First-principles data

PBE0-D3(BJ) on r2SCAN+rVV10 geometries run on B-doped silica glass with B/Si = 4/15 (simulated as Si₃₀B₈O₇₂), reaction Si-O + HF → Si-F + H-O of one molecule with one Si-O bond, at one 1.63 Å bond picked as typical, with the attacked Si bonded to 4 O, and the leaving O to 2 Si at an angle of 126° to the bond (remark: the glass is a bond-switching model) finished: computed zone-centre energy gap of the cell prior to the molecule's arrival = 8.24 eV, computed zone-centre energy gap of the cell before the neighbouring molecule reacts = 8.22 eV, computed Γ–Γ gap of the periodic cell in the product configuration = 8.23 eV
PBE0-D3(BJ) on r2SCAN+rVV10 geometries run on organosilicate glass (SiCOH) with two methyl groups to three Si (modelled as Si27C18O45H54), reaction Si-O + HF → Si-F + H-O of one molecule with one Si-O bond, at one 1.63 Å bond picked as typical, with the attacked Si bonded to 3 O and 1 C, and the leaving O to 2 Si at an angle of 145° to the bond (remark: the glass is a bond-switching model) finished: computed zone-centre energy gap of the cell prior to the molecule's arrival = 7.91 eV, computed zone-centre energy gap of the cell before the neighbouring molecule reacts = 7.95 eV, computed HOMO–LUMO gap of the transition-state cell at Γ = 7.72 eV, computed Γ–Γ gap of the periodic cell in the product configuration = 7.99 eV
PBE0-D3(BJ) on r2SCAN+rVV10 geometries run on a-Si₂N₂O, reaction Si-O + HF → Si-F + H-O of one molecule with one Si-O bond, at one 1.62 Å bond picked for a low transition state, with the attacked Si bonded to 2 O and 2 N, and the leaving O to 2 Si at an angle of 94° to the bond (remark: a learned potential made the glass; the molecule splits at another bond first; the attacked bond doesn't fully break) finished: computed Γ–Γ gap of the periodic cell in the product configuration = 5.72 eV
PBE0-D3(BJ) on r2SCAN+rVV10 geometries run on amorphous SiOC (9 at.% C, no H, modeled as Si₄₂C₁₀O₆₄), reaction Si-C + H2 → Si-H + H-C of one molecule with one Si-C bond, at one 2.05 Å bond picked for a low transition state, with the attacked Si bonded to 2 O and 2 C, and the leaving C to 4 Si at angles of 100°, 101° and 113° to the bond (remark: the glass is a bond-switching model) finished: computed zone-centre energy gap of the cell prior to the molecule's arrival = 6.71 eV, computed zone-centre energy gap of the cell before the neighbouring molecule reacts = 6.73 eV, computed HOMO–LUMO gap of the transition-state cell at Γ = 5.46 eV, computed Γ–Γ gap of the periodic cell in the product configuration = 6.68 eV
PBE0-D3(BJ) on r2SCAN+rVV10 geometries run on a-SiN:H with 20 at.% H (Si₄₄N₆₂H₂₆ model), reaction Si-N + H2 → Si-H + H-N of one molecule with one Si-N bond, at one 1.78 Å bond picked for a low product, with the attacked Si bonded to 4 N, and the leaving N to 3 Si at angles of 124° and 124° to the bond (remark: the glass is a bond-switching model) finished: computed zone-centre energy gap of the cell prior to the molecule's arrival = 5.71 eV, computed zone-centre energy gap of the cell before the neighbouring molecule reacts = 5.71 eV, computed HOMO–LUMO gap of the transition-state cell at Γ = 5.89 eV, computed Γ–Γ gap of the periodic cell in the product configuration = 5.90 eV
PBE0-D3(BJ) on r2SCAN+rVV10 geometries run on hydrogenated amorphous silicon carbonitride (a-SiCN:H, 39 at.% H, Si₃₆N₂₂C₂₈H₅₄ cell), reaction Si-N + CH3OH → Si-OCH3 + H-N of one molecule with one Si-N bond, at one 1.79 Å bond picked for a low product, with the attacked Si bonded to 4 N, and the leaving N to 3 Si at angles of 112° and 127° to the bond (remark: the glass is a bond-switching model) finished: computed zone-centre energy gap of the cell prior to the molecule's arrival = 5.46 eV, computed zone-centre energy gap of the cell before the neighbouring molecule reacts = 5.49 eV, computed HOMO–LUMO gap of the transition-state cell at Γ = 5.45 eV, computed Γ–Γ gap of the periodic cell in the product configuration = 5.52 eV
r2SCAN+rVV10 run on a-HfSiO₄, reaction Si-O + H2O → Si-OH + H-O of one molecule with one Si-O bond, at one 1.61 Å bond picked as typical, with the attacked Si bonded to 4 O, and the leaving O to 1 Si and 2 Hf at angles of 96° and 159° to the bond (remark: a learned potential made the glass; the attacked bond doesn't fully break) finished: computed HOMO–LUMO gap of the transition-state cell at Γ = 4.66 eV, computed Γ–Γ gap of the periodic cell in the product configuration = 4.78 eV
r2SCAN+rVV10 run on amorphous LaAlO3, reaction La-O + HF → La-F + H-O of one molecule with one La-O bond, at one 2.22 Å bond picked for a low product, with the attacked La bonded to 6 O, and the leaving O to 3 La at angles of 118° and 127° to the bond (remark: a learned potential made the glass; the molecule falls apart with no barrier; the attacked bond doesn't fully break) finished: computed Γ–Γ gap of the periodic cell in the product configuration = 4.30 eV
PBE0-D3(BJ) on r2SCAN+rVV10 geometries run on a-AlN, reaction Al-N + HF → Al-F + H-N of one molecule with one Al-N bond, at one 1.9 Å bond picked as typical, with the attacked Al bonded to 4 N, and the leaving N to 4 Al at angles of 112°, 116° and 121° to the bond (remark: a learned potential made the glass) finished: computed zone-centre energy gap of the cell prior to the molecule's arrival = 4.45 eV
r2SCAN+rVV10 run on a-SiO₂, reaction Si-O + H2S → Si-SH + H-O of one molecule with one Si-O bond, at one 1.63 Å bond picked for a low transition state, with the attacked Si bonded to 4 O, and the leaving O to 2 Si at an angle of 117° to the bond (remark: a learned potential made the glass) finished: computed zone-centre energy gap of the cell prior to the molecule's arrival = 6.27 eV, computed zone-centre energy gap of the cell before the neighbouring molecule reacts = 4.49 eV, computed HOMO–LUMO gap of the transition-state cell at Γ = 5.28 eV, computed Γ–Γ gap of the periodic cell in the product configuration = 4.55 eV
PBE0-D3(BJ) on r2SCAN+rVV10 geometries run on amorphous SiOCN with 11% H (modelled as Si40O40N18C10H14), reaction Si-O + H2O → Si-OH + H-O of one molecule with one Si-O bond, at one 1.68 Å bond picked for a low transition state, with the attacked Si bonded to 2 O and 2 C, and the leaving O to 2 Si at an angle of 133° to the bond (remark: the glass is a bond-switching model) finished: computed zone-centre energy gap of the cell prior to the molecule's arrival = 6.67 eV, computed zone-centre energy gap of the cell before the neighbouring molecule reacts = 6.68 eV
r2SCAN+rVV10 run on fluorine-doped silicate glass (SiOF) with 7 at% F (Si₃₆F₈O₆₈ supercell), reaction Si-F + HF → Si-F + HF of one molecule with one Si-F bond, at one 1.58 Å bond picked as typical, with the attacked Si bonded to F at 1.58, O at 1.60, O at 1.61 and O at 1.61 Å, and the leaving F to 1 Si (remark: the glass is a bond-switching model) finished: computed zone-centre energy gap of the cell prior to the molecule's arrival = 6.45 eV, computed zone-centre energy gap of the cell before the neighbouring molecule reacts = 6.45 eV, computed HOMO–LUMO gap of the transition-state cell at Γ = 6.30 eV, computed Γ–Γ gap of the periodic cell in the product configuration = 6.45 eV